{"compound": "InGaZnO₄ (amorphous)", "system": "O atom (bonded to 2 In and 2 Zn; 3.12 Å from the defect) at interstitial H (charge +1; as a hydroxyl; nearest metals Zn at 2.2 Å, In at 2.5 Å, In at 2.6 Å, Ga at 2.6 Å and In at 2.7 Å)", "method": "LAK on r2SCAN geometries", "remark": "such values missed their lab check; a learned potential made the glass", "quadrupole coupling C_Q of ¹⁷O [MHz]": 1.72}
{"compound": "amorphous In-Ga-Zn oxide (In:Ga:Zn = 1:2:1)", "system": "O atom (bonded to 3 Ga; 3.87 Å from the defect) at an O vacancy (charge +2; the missing O was bonded to 3 In; nearest metals In at 2.3 Å, In at 2.5 Å, In at 2.7 Å, Ga at 3.3 Å and Ga at 3.9 Å)", "method": "HSE06 on r2SCAN geometries", "remark": "such values missed their lab check; a learned potential made the glass", "quadrupole coupling C_Q of ¹⁷O [MHz]": 5.99}
{"compound": "amorphous oxide with a metal composition of In:Ga:Zn = 1:1:4", "system": "O atom (bonded to 2 In, 1 Ga and 1 Zn; 2.95 Å from the defect) at an O vacancy (charge 0; the missing O was bonded to 1 In and 3 Zn; nearest metals Zn at 1.5 Å, Zn at 1.7 Å, Zn at 1.8 Å, In at 2.3 Å and Zn at 3.3 Å)", "method": "HSE06 on r2SCAN geometries", "remark": "such values missed their lab check; a learned potential made the glass", "quadrupole coupling C_Q of ¹⁷O [MHz]": 2.16}
{"compound": "amorphous oxide with a metal composition of In:Ga:Zn = 5:1:6", "system": "O atom (bonded to 2 In and 2 Zn; 3.05 Å from the defect) at interstitial H (charge -1; as H on metal; nearest metals Zn at 1.7 Å, Zn at 1.8 Å, Zn at 2.7 Å, Zn at 3.1 Å and Zn at 3.2 Å)", "method": "HSE06 on r2SCAN geometries", "remark": "such values missed their lab check; a learned potential made the glass; usually not the lowest form at this charge", "quadrupole coupling C_Q of ¹⁷O [MHz]": -2.41}
{"compound": "amorphous In-Ga mixed oxide with a molar In-to-Ga ratio of 3:1", "system": "O atom (bonded to 3 In and 1 Ga; 2.73 Å from the defect) at an O vacancy holding one H (charge -1; as H on metal; the missing O was bonded to 3 In and 1 Ga; nearest metals In at 2.1 Å, Ga at 2.2 Å, In at 2.5 Å, In at 2.7 Å and In at 3.7 Å)", "method": "HSE06 on r2SCAN geometries", "remark": "such values missed their lab check; a learned potential made the glass; it may ionize in a larger cell; metals trap two of the electrons, and in HSE06 such forms are almost never as stable as charge +1", "quadrupole coupling C_Q of ¹⁷O [MHz]": 0.97}
{"compound": "amorphous In-Ga mixed oxide with a molar In-to-Ga ratio of 1:2", "system": "O atom (bonded to 2 In and 2 Ga; 2.73 Å from the defect) at an O vacancy holding two H (charge 0; as two H on metals; the missing O was bonded to 4 Ga; nearest metals Ga at 1.6 Å, Ga at 2.1 Å, Ga at 2.3 Å, Ga at 2.3 Å and Ga at 3.2 Å)", "method": "LAK on r2SCAN geometries", "remark": "such values missed their lab check; a learned potential made the glass", "quadrupole coupling C_Q of ¹⁷O [MHz]": -1.67}
{"compound": "amorphous oxide with a metal composition of In:Ga:Zn = 1:3:2", "system": "O atom (bonded to 1 In and 2 Zn; 2.97 Å from the defect) at interstitial H (charge -1; as a hydroxyl; nearest metals Ga at 2.4 Å, Ga at 2.5 Å, Zn at 2.6 Å, Zn at 2.7 Å and In at 2.8 Å)", "method": "HSE06 on r2SCAN geometries", "remark": "such values missed their lab check; a learned potential made the glass; metals trap two of the electrons, and in HSE06 such forms are almost never as stable as charge +1; the sign means little, as η is near 1", "quadrupole coupling C_Q of ¹⁷O [MHz]": -4.95}
{"compound": "amorphous oxide with a metal composition of In:Ga:Zn = 2:1:2", "system": "O atom (bonded to 3 In and 1 Zn; 3.23 Å from the defect) at interstitial H (charge -1; as a hydroxyl; nearest metals In at 2.6 Å, In at 2.6 Å, Zn at 2.7 Å, Zn at 2.8 Å and Zn at 3.0 Å)", "method": "HSE06 on r2SCAN geometries", "remark": "such values missed their lab check; a learned potential made the glass; it may ionize in a larger cell; metals trap two of the electrons, and in HSE06 such forms are almost never as stable as charge +1; includes a lasting rearrangement of the glass", "quadrupole coupling C_Q of ¹⁷O [MHz]": 3.78}